DFT results

Task: estimate the HSE06 result for CsBaBi (P4/nmm) (at 3 GPa) (remark: doubtful: two programs disagree under PBEsol).
Answer: a-axis lattice constant 5.636 Å

Task: estimate the r²SCAN+rVV10 result for Sn3HfS3Se5 (P3m1).
Answer: a-axis lattice constant 3.752 Å, lattice parameter c 24.51 Å, density ρ 5.700 g cm⁻³, mean nearest-neighbour (NN) spacing 2.638 Å, shortest center-to-vertex distance in the S coordination polyhedron 2.553 Å and maximum distance from S to its first-shell neighbors 2.602 Å